- single gas-phase pair of neutral P and Cu atoms, energy: CM frame, scattering: classical, potential: repulsive part, state: lowest found: scalar-relativistic LDA (remark: not checked against measurements) MTCS at 100 eV 2.86 Å², MTCS at 300 eV 1.75 Å², MTCS at 1000 eV 0.906 Å², MTCS at 3000 eV 0.424 Å²
- single gas-phase pair of neutral Cr and Ga atoms, energy: CM frame, scattering: classical, potential: repulsive part, state: lowest found: scalar-relativistic LDA (remark: not checked against measurements) MTCS at 100 eV 3.54 Å², MTCS at 300 eV 2.14 Å², MTCS at 1000 eV 1.10 Å², MTCS at 3000 eV 0.570 Å²
- single gas-phase pair of neutral Ar and Mo atoms, energy: CM frame, scattering: classical, potential: repulsive part, state: lowest found: scalar-relativistic PBE0 (remark: not checked against measurements) MTCS at 100 eV 4.08 Å², MTCS at 300 eV 2.45 Å², MTCS at 1000 eV 1.26 Å², MTCS at 3000 eV 0.605 Å²
- single gas-phase pair of neutral Be and V atoms, energy: CM frame, scattering: classical, potential: repulsive part, state: lowest found: scalar-relativistic r2SCAN (remark: not checked against measurements) MTCS at 100 eV 1.72 Å², MTCS at 300 eV 0.897 Å², MTCS at 1000 eV 0.362 Å², MTCS at 3000 eV 0.138 Å²